Calculated properties

According to r²SCAN+rVV10, the (001) CaCo2Si2 surface [I4/mmm, tetragonal] (another cut, no spin) has a work function Φ of 2.08 eV.

According to r²SCAN+rVV10, the (112) surface of ZrIn3 [I4/mmm] has a work function Φ of 3.99 eV.

According to r²SCAN+rVV10, the (100) surface of Mo2OsB2 [Pnnm] has a work function Φ of 4.73 eV.

According to r²SCAN+rVV10, the (010) beryllium diboride surface [Cmcm, orthorhombic] has a work function Φ of 3.92 eV.